Simulation summary

DFT (PBEsol) run on GaAlNAs (P3m1, #156), (11-20) slab, 7.1 Å thin film finished: computed E_g (direct) = 0.515 eV
HSE06@PBE run on SrPbBr2I2 (C2/m, #12) finished: computed E_g (direct) = 3.630 eV
HSE06@PBE run on ordered MoS1.5Se0.5 (Pmn21, #31) finished: computed E_g (direct) = 1.771 eV
DFT (PBEsol) run on RbBSe3 (P21/c, #14), (010) slab, 18.4 Å thin film finished: computed E_g (direct) = 1.707 eV
DFT (PBEsol) run on 2H-SiC (P63mc, #186), (11-20) slab, H-capped slab of thickness 6.2 Å finished: computed E_g (direct) = 3.279 eV [lab value: bulk SiC (3C, F-43m): smallest direct gap 6.0 eV (298 K)]
DFT (PBEsol) run on ScTlSe2 (R-3m), (11-20) surface, 5.8 Å film finished: computed E_g (direct) = 0.837 eV
HSEsol run on GeSi5 (Imm2, #44) finished: computed E_g (direct) = 1.596 eV
DFT (PBE) run on MgTe, (10-10)-cut slab, ≈12 Å thick, Te → S substitution at the outermost Te sites finished: computed E_g (direct) = 2.357 eV
PBE0@PBE run on LiNbO3-type LiTaO3, (11-20) slab, 7.7 Å thin film finished: computed E_g (direct) = 5.645 eV [lab value: bulk LiTaO3 (R3c): smallest direct gap 4.9 eV (298 K)]
PBE+D3(BJ) run on GaAl4Sb5 (R3m) finished: computed E_g (direct) = 0.649 eV [lab value: Al0.8Ga0.2Sb (alloy, F-43m): band gap 1.49 eV (300 K, cast ingot, p-type 8.6e17 to 2.8e18 cm-3, optical)]
DFT-LDA run on GeSb2Se4 (R3m) finished: computed E_g (direct) = 0.385 eV
DFT (r2SCAN) run on BaSb2O6 (P-31m), (11-20) surface, 10.8 Å film finished: computed E_g (direct) = 2.953 eV
DFT (PBEsol) run on ordered Si0.5Ge0.5O2 (P21, #4) finished: computed E_g (direct) = 4.259 eV
r2SCAN+rVV10 run on thortveitite-type Cd2As2O7 finished: computed E_g (direct) = 2.663 eV
PBE0@PBE run on In2SeS (Pmn21) finished: computed E_g (direct) = 2.788 eV
PBE+U run on TiSiO4 (Cmmm, #65), (010) slab, 9.4 Å thin film finished: computed E_g (direct) = 1.112 eV